Simulation summary

optPBE-vdW run on tetragonal Hf₂AuNiCu₂In₂ [P4̄m2, #115] finished: density of states within about 0.2 eV of the Fermi energy = 0.244 states/eV per atom
HSE run on MnRhNiGa [Pmmm] finished: density of states within about 0.2 eV of the Fermi energy = 0.190 states/eV per atom, electron spin polarization in an energy window around E_F = 4.91 %, largest on-site spin moment = 4.150 μ_B
r²SCAN run on WFe3Si2 [P4/mmm] finished: density of states within about 0.2 eV of the Fermi energy = 0.401 states/eV per atom
r²SCAN run on orthorhombic HfZr₇ [Immm, #71], (100) in-plane biaxial strain of -1.2% finished: density of states within about 0.2 eV of the Fermi energy = 0.955 states/eV per atom, E_strained − E_unstrained = 4.698 meV/atom, mean in-plane normal stress in the tension-positive convention = -2.713 GPa